Simulation summary

We ran r2SCAN on wurtzite-derived CdGeN2 (remark: without LO-TO splitting) and found that its maximum zone-center phonon frequency (no LO-TO splitting) is 806 cm-1.

We ran r2SCAN on tetragonal CsCaTaO4 (#82) (remark: without LO-TO splitting) and found that its maximum zone-center phonon frequency (no LO-TO splitting) is 892 cm-1.

We ran r2SCAN+rVV10 on triclinic LiBr3·2H2O (#1) (remark: without LO-TO splitting) and found that its maximum zone-center phonon frequency (no LO-TO splitting) is 3753 cm-1.

When triclinic KNa2B3O6 (#1) is calculated with r2SCAN (remark: without LO-TO splitting), the maximum zone-center phonon frequency (no LO-TO splitting) is 1569 cm-1.

When zircon-type NbBO4 is calculated with r2SCAN+D4 (remark: without LO-TO splitting), the maximum zone-center phonon frequency (no LO-TO splitting) is 992 cm-1.

When GaGe2P (R3m) is calculated with HSE06 (remark: without LO-TO splitting), the maximum zone-center phonon frequency (no LO-TO splitting) is 377 cm-1.

We ran r2SCAN+rVV10 on cubic Na3SbSe4 (remark: without LO-TO splitting) and found that its maximum zone-center phonon frequency (no LO-TO splitting) is 255 cm-1.

When monoclinic Sr3CdZn5O9 (#9) is calculated with r2SCAN (remark: without LO-TO splitting), the maximum zone-center phonon frequency (no LO-TO splitting) is 568 cm-1.

When triclinic BiPSe2S2 (#2) is calculated with r2SCAN+D4 (remark: without LO-TO splitting), the maximum zone-center phonon frequency (no LO-TO splitting) is 554 cm-1.

When monoclinic Nb2Mo2O11 (#12) is calculated with r2SCAN+D4 (remark: without LO-TO splitting), the maximum zone-center phonon frequency (no LO-TO splitting) is 1045 cm-1.

When monoclinic Mg2WRe2O12 (#14) is calculated with r2SCAN (remark: without LO-TO splitting), the maximum zone-center phonon frequency (no LO-TO splitting) is 1043 cm-1.

We ran r2SCAN+rVV10 on tetragonal Hg2(CN)Cl (#99) (remark: without LO-TO splitting) and found that its maximum zone-center phonon frequency (no LO-TO splitting) is 2264 cm-1.